Calculated properties

the gas-phase oxidative addition Pt(CH3)2(cod) + CH3CH2I → Pt(C2H5)(CH3)2(cod)I (cod: 1,5-cyclooctadiene) was studied in r²SCAN-D4//ωB97X-D3(BJ) (remark: the same calculation in ωB97M-V missed its lab check on transition metals' reaction enthalpies), where its reaction enthalpy at 298 K equals -7.1 kJ/mol.

Within ωB97M-V//ωB97X-D3(BJ), the gas-phase silylation Ir(EtCp)(CO)2 + SiH4 → Ir(SiH3)(CO)2 + EtCpH (EtCpH: 1-ethylcyclopentadiene) (remark: not checked against measurements) is found to have a reaction enthalpy at 298 K of 154.1 kJ/mol, a Gibbs energy of reaction at 100 °C and 1 bar of 134.0 kJ/mol, a Gibbs energy of reaction at 200 °C and 1 bar of 128.5 kJ/mol, a Gibbs energy of reaction at 300 °C and 1 bar of 123.0 kJ/mol and a Gibbs energy of reaction at 400 °C and 1 bar of 117.6 kJ/mol.

the gas-phase insertion pathway from AlF$_{3}$ + SiHCl to Al(SiHClF)F$_{2}$ was studied in r²SCAN-D4//ωB97X-D3(BJ), where its reaction enthalpy at 298 K equals -163.7 kJ/mol.

the gas-phase protolysis WCl5F + HF → WCl4F2 + HCl was studied in r²SCAN-D4//ωB97X-D3(BJ) (remark: the same calculation in ωB97M-V missed its lab check on transition metals' reaction enthalpies), where its reaction enthalpy at 298 K equals -38.5 kJ/mol.

WHF$_{5}$ + SiH$_{4}$ → WH$_{2}$F$_{4}$ + SiH$_{3}$F (gas-phase ligand exchange) was studied in ωB97M-V//ωB97X-D3(BJ) (remark: not checked against measurements), where its reaction enthalpy at 298 K equals -35.9 kJ/mol, its Gibbs energy of reaction at 100 °C and 1 bar equals -37.8 kJ/mol, its Gibbs energy of reaction at 200 °C and 1 bar equals -38.5 kJ/mol, its Gibbs energy of reaction at 300 °C and 1 bar equals -39.2 kJ/mol and its Gibbs energy of reaction at 400 °C and 1 bar equals -39.9 kJ/mol.

Within PBE0-D3(BJ)//ωB97X-D3(BJ), the protolytic ligand exchange Ti(CH$_{3}$CH(CH$_{3}$)O)4 + HI → Ti(CH$_{3}$CH(CH$_{3}$)O)3I + CH$_{3}$CH(CH$_{3}$)OH in the gas phase (remark: the same calculation in ωB97M-V missed its lab check on transition metals' reaction enthalpies) is found to have a reaction enthalpy at 298 K of -28.0 kJ/mol.

the reaction of Ta(N(CH$_{3}$)$_{2}$)5 with Al(CH$_{3}$)$_{3}$ in the gas phase to give Ta(N(CH$_{3}$)$_{2}$)4(CH$_{3}$) and Al(N(CH$_{3}$)$_{2}$)(CH$_{3}$)$_{2}$ was studied in PBE0-D3(BJ)//ωB97X-D3(BJ) (remark: not checked against measurements), where its reaction enthalpy at 298 K equals -5.7 kJ/mol.

Within r²SCAN-D4//ωB97X-D3(BJ), the gas-phase insertion pathway from SnCl$_{2}$ + SiCl$_{2}$ to Sn(SiCl$_{3}$)Cl is found to have a reaction enthalpy at 298 K of -116.1 kJ/mol.

the gas-phase abstraction reaction between Ir(Me-amd)(CO)$_{2}$ and NH$_{2}$ producing Ir(CH$_{3}$NC(CH$_{2}$)NCH$_{3}$)(CO)$_{2}$ plus NH$_{3}$ (Me-amd: N,N'-dimethylacetamidinate) was studied in r²SCAN-D4//ωB97X-D3(BJ) (remark: the same calculation in ωB97M-V missed its lab check on transition metals' reaction enthalpies), where its reaction enthalpy at 298 K equals -55.4 kJ/mol.

Within PBE0-D3(BJ)//ωB97X-D3(BJ), the gas-phase reaction Ru(OH)$_{2}$F$_{3}$ + H$_{2}$O → Ru(OH)$_{3}$F$_{2}$ + HF (remark: the same calculation in ωB97M-V missed its lab check on transition metals' reaction enthalpies) is found to have a reaction enthalpy at 298 K of -26.0 kJ/mol.

the gas-phase insertion pathway from Si(CH$_{3}$)$_{4}$ + GeH$_{2}$ to CH$_{3}$GeH$_{2}$Si(CH$_{3}$)$_{2}$CH$_{3}$ was studied in ωB97M-V//ωB97X-D3(BJ), where its reaction enthalpy at 298 K equals -142.5 kJ/mol, its Gibbs energy of reaction at 100 °C and 1 bar equals -93.1 kJ/mol, its Gibbs energy of reaction at 200 °C and 1 bar equals -79.1 kJ/mol, its Gibbs energy of reaction at 300 °C and 1 bar equals -65.1 kJ/mol and its Gibbs energy of reaction at 400 °C and 1 bar equals -51.2 kJ/mol.

Within ωB97M-V//ωB97X-D3(BJ), Zr(CH$_{3}$)Cl$_{3}$ + Al(CH$_{3}$)$_{3}$ → Zr(CH$_{3}$)$_{2}$Cl$_{2}$ + Al(CH$_{3}$)$_{2}$Cl (gas-phase ligand exchange) (remark: not checked against measurements) is found to have a reaction enthalpy at 298 K of 24.1 kJ/mol, a Gibbs energy of reaction at 100 °C and 1 bar of 17.3 kJ/mol, a Gibbs energy of reaction at 200 °C and 1 bar of 15.5 kJ/mol, a Gibbs energy of reaction at 300 °C and 1 bar of 13.7 kJ/mol and a Gibbs energy of reaction at 400 °C and 1 bar of 11.8 kJ/mol.

Within CCSD(T)//PBE0-D3(BJ), the gas-phase reaction CH2CCHCHCHCCH → CH2CCCHCHCCH + H (remark: not checked against measurements) is found to have a reaction enthalpy at 298 K of 361.2 kJ/mol.

the protonolysis reaction NbCl$_{5}$ + CH$_{3}$C(O)OH → Nb(CH$_{3}$C(O)O)Cl$_{4}$ + HCl in the gas phase was studied in PW6B95-D3(BJ)//ωB97X-D3(BJ) (remark: the same calculation in ωB97M-V missed its lab check on transition metals' reaction enthalpies), where its reaction enthalpy at 298 K equals -25.7 kJ/mol.

the gas-phase reaction TaH$_{3}$I$_{2}$ + H$_{2}$ → TaH$_{4}$I + HI was studied in PW6B95-D3(BJ)//ωB97X-D3(BJ) (remark: the same calculation in ωB97M-V missed its lab check on transition metals' reaction enthalpies), where its reaction enthalpy at 298 K equals 184.4 kJ/mol.

Within ωB97M-V//ωB97X-D3(BJ), WH$_{2}$Cl$_{3}$ + AlH$_{3}$ → WH$_{3}$Cl$_{2}$ + AlH$_{2}$Cl (gas-phase ligand exchange) (remark: not checked against measurements; a structure keeps a stray imaginary mode; strong spin-orbit coupling is left out) is found to have a reaction enthalpy at 298 K of -61.4 kJ/mol, a Gibbs energy of reaction at 100 °C and 1 bar of -63.5 kJ/mol, a Gibbs energy of reaction at 200 °C and 1 bar of -64.6 kJ/mol, a Gibbs energy of reaction at 300 °C and 1 bar of -65.8 kJ/mol and a Gibbs energy of reaction at 400 °C and 1 bar of -67.1 kJ/mol.

the gas-phase reaction CpIn + HBr → InBr + C5H6 was studied in ωB97M-V//ωB97X-D3(BJ), where its reaction enthalpy at 298 K equals -42.7 kJ/mol, its Gibbs energy of reaction at 100 °C and 1 bar equals -51.1 kJ/mol, its Gibbs energy of reaction at 200 °C and 1 bar equals -53.2 kJ/mol, its Gibbs energy of reaction at 300 °C and 1 bar equals -55.0 kJ/mol and its Gibbs energy of reaction at 400 °C and 1 bar equals -56.7 kJ/mol.

BH(CH$_{3}$)$_{2}$ + AlH$_{3}$ → BH$_{2}$CH$_{3}$ + AlH$_{2}$(CH$_{3}$) (gas-phase ligand exchange) was studied in r²SCAN-D4//ωB97X-D3(BJ) (remark: not checked against measurements), where its reaction enthalpy at 298 K equals 11.1 kJ/mol.

Within ωB97M-V//ωB97X-D3(BJ), the gas-phase reaction SnH$_{2}$(CH$_{3}$)$_{2}$ + H$_{2}$ → SnH$_{3}$(CH$_{3}$) + CH$_{4}$ is found to have a reaction enthalpy at 298 K of -35.3 kJ/mol, a Gibbs energy of reaction at 100 °C and 1 bar of -39.2 kJ/mol, a Gibbs energy of reaction at 200 °C and 1 bar of -40.0 kJ/mol, a Gibbs energy of reaction at 300 °C and 1 bar of -40.4 kJ/mol and a Gibbs energy of reaction at 400 °C and 1 bar of -40.7 kJ/mol.

Within r²SCAN-D4//ωB97X-D3(BJ), the gas-phase reaction Hf(CH3)2Cp2 + Si(CH3)(OSiH3)3 → Hf(CH3)3Cp + Si(OSiH3)3(cyclo[CHCHCHCHCH]) (second reactant: a molecular model of a methyl; surface modeled: a low-k organosilicate) (remark: not checked against measurements) is found to have a reaction enthalpy at 298 K of 174.4 kJ/mol.

the gas-phase oxidative addition Ru(dmbd)(CO)2 + CH3OH → RuH(CH3O)(dmbd)(CO)2 (dmbd: 2,3-dimethylbutadiene) was studied in ωB97M-V//ωB97X-D3(BJ) (remark: this method missed its lab check on transition metals' reaction enthalpies; a species has a lower, rearranged form), where its reaction enthalpy at 298 K equals -3.4 kJ/mol, its Gibbs energy of reaction at 100 °C and 1 bar equals 63.4 kJ/mol, its Gibbs energy of reaction at 200 °C and 1 bar equals 81.0 kJ/mol, its Gibbs energy of reaction at 300 °C and 1 bar equals 98.4 kJ/mol and its Gibbs energy of reaction at 400 °C and 1 bar equals 115.6 kJ/mol.

the gas-phase reaction MoHCl$_{3}$ + H$_{2}$ → MoH$_{2}$Cl$_{2}$ + HCl was studied in ωB97M-V//ωB97X-D3(BJ) (remark: this method missed its lab check on transition metals' reaction enthalpies), where its reaction enthalpy at 298 K equals 124.3 kJ/mol, its Gibbs energy of reaction at 100 °C and 1 bar equals 112.6 kJ/mol, its Gibbs energy of reaction at 200 °C and 1 bar equals 109.3 kJ/mol, its Gibbs energy of reaction at 300 °C and 1 bar equals 106.1 kJ/mol and its Gibbs energy of reaction at 400 °C and 1 bar equals 103.0 kJ/mol.

Within PW6B95-D3(BJ)//ωB97X-D3(BJ), the gas-phase reaction MoO2(acac)2 + cyclo[NHSiH2NHSiH2] → MoO2(NHSiH2NHSiH2OC(CH3)(CHC(O)(CH3)))(acac) (second reactant: a molecular model of a silazane ring of two Si; surface modeled: silicon nitride; acac: acetylacetonate) (remark: not checked against measurements; a structure keeps a stray imaginary mode) is found to have a reaction enthalpy at 298 K of -76.5 kJ/mol.

the oxidative addition Pt(CH$_{3}$)$_{2}$(CO)$_{2}$(g) + Si$_{2}$H$_{6}$(g) → Pt(SiH$_{3}$)$_{2}$(CH$_{3}$)$_{2}$(CO)$_{2}$(g) was studied in PW6B95-D3(BJ)//ωB97X-D3(BJ) (remark: the same calculation in ωB97M-V missed its lab check on transition metals' reaction enthalpies), where its reaction enthalpy at 298 K equals -10.1 kJ/mol.

Within r²SCAN-D4//ωB97X-D3(BJ), the gas-phase silylation NbBr5 + SiH2Cl2 → Nb(SiHCl2)Br4 + HBr (remark: not checked against measurements; an atom bridges the metal and another atom in the product) is found to have a reaction enthalpy at 298 K of 98.0 kJ/mol.

Within PBE0-D3(BJ)//ωB97X-D3(BJ), the bimolecular gas-phase addition step BCl$_{3}$ + WOF$_{4}$ → W(BCl$_{2}$O)ClF$_{4}$ (remark: not checked against measurements) is found to have a reaction enthalpy at 298 K of -55.9 kJ/mol.

Within PBE0-D3(BJ)//ωB97X-D3(BJ), the gas-phase reaction ReF$_{6}$ + CH$_{3}$OH → Re(CH$_{3}$O)F$_{5}$ + HF (remark: the same calculation in ωB97M-V missed its lab check on transition metals' reaction enthalpies; strong spin-orbit coupling is left out) is found to have a reaction enthalpy at 298 K of -48.5 kJ/mol.

the oxidative addition IrH(PF$_{3}$)$_{3}$(g) + Si$_{2}$H$_{6}$(g) → IrH(SiH$_{3}$)$_{2}$(PF$_{3}$)$_{3}$(g) was studied in PW6B95-D3(BJ)//ωB97X-D3(BJ) (remark: the same calculation in ωB97M-V missed its lab check on transition metals' reaction enthalpies), where its reaction enthalpy at 298 K equals -182.1 kJ/mol.

the gas-phase protolysis In(CH3)2(OH) + H2O → In(CH3)(OH)2 + CH4 was studied in r²SCAN-D4//ωB97X-D3(BJ), where its reaction enthalpy at 298 K equals -59.6 kJ/mol.

InH$_{2}$Cl + AlH$_{3}$ → InH$_{3}$ + AlH$_{2}$Cl (gas-phase ligand exchange) was studied in PW6B95-D3(BJ)//ωB97X-D3(BJ) (remark: not checked against measurements), where its reaction enthalpy at 298 K equals -36.5 kJ/mol.

the gas-phase reaction AlH$_{2}$(CH$_{3}$) + H$_{2}$ → AlH$_{3}$ + CH$_{4}$ was studied in PW6B95-D3(BJ)//ωB97X-D3(BJ), where its reaction enthalpy at 298 K equals -14.3 kJ/mol.

the gas-phase oxidative addition Ir(EtCp)(CO) + SiH2Cl2 → Ir(SiH2Cl)(EtCp)Cl(CO) was studied in ωB97M-V//ωB97X-D3(BJ) (remark: this method missed its lab check on transition metals' reaction enthalpies; strong spin-orbit coupling is left out), where its reaction enthalpy at 298 K equals -227.5 kJ/mol, its Gibbs energy of reaction at 100 °C and 1 bar equals -152.2 kJ/mol, its Gibbs energy of reaction at 200 °C and 1 bar equals -131.5 kJ/mol, its Gibbs energy of reaction at 300 °C and 1 bar equals -110.9 kJ/mol and its Gibbs energy of reaction at 400 °C and 1 bar equals -90.3 kJ/mol.